Formula  Case  Method  Remark  C_Q(⁶⁷Zn) [MHz]
amorphous InGaZnO4  Zn atom (bonded to 4 O; 2.41 Å from the defect) at an O vacancy holding one H (charge +1; as H on metal; the missing O was bonded to 1 In, 1 Ga and 1 Zn; nearest metals In at 1.9 Å, Ga at 2.3 Å, Zn at 2.4 Å, In at 2.8 Å and In at 3.4 Å)  LAK on r²SCAN geometries  such values missed their lab check; a learned potential made the glass  34.8